DFT results

Q: What does r²SCAN give for AlYZn4 [#191]?
A: The resistivity from phonons at 300 K (in the basal plane) is 14.41 μΩ cm, the resistivity from phonons at 300 K (along c) is 15.06 μΩ cm, the electron-phonon coupling constant λ is 0.340 and the electrons' mean free path at 300 K is 11.05 nm.

Q: What does LDA give for Au3Pt [#139]?
A: The volume is 16.2 Å³ per atom.